Simulation summary

PBEsol on r2SCAN geometries gives dissolved Pd in Nb4N3 (space group I4/mmm) (rich limits set by the pure elements or spontaneous vacancies, ignoring other compounds) (remark: the same calculation in r2SCAN missed its lab check) an equilibrium activation energy of diffusion by Nb vacancies, from its most stable site (Nb-rich) of 5.28 eV and an equilibrium activation energy of diffusion by Nb vacancies, from its most stable site (N-rich) of 3.25 eV.
PBEsol on r2SCAN geometries gives W dissolved in hexagonal niobium disilicide (space group P6₂22, No. 180) (element-rich limits at μi = μi(pure element) or where a vacancy formation energy reaches zero, other compounds neglected) (remark: the same calculation in r2SCAN missed its lab check) an equilibrium activation energy of diffusion by Nb vacancies, from its most stable site (Nb-rich) of 9.06 eV and an equilibrium activation energy of diffusion by Nb vacancies, from its most stable site (Si-rich) of 7.08 eV.
PBEsol on r2SCAN geometries predicts that dissolved Ca in Nb2N (space group P-31m) (rich limits set by the pure elements or spontaneous vacancies, ignoring other compounds) (remark: the same calculation in r2SCAN missed its lab check) has an equilibrium activation energy of diffusion by Nb vacancies, from its most stable site (Nb-rich) of 6.46 eV and an equilibrium activation energy of diffusion by Nb vacancies, from its most stable site (N-rich) of 4.85 eV.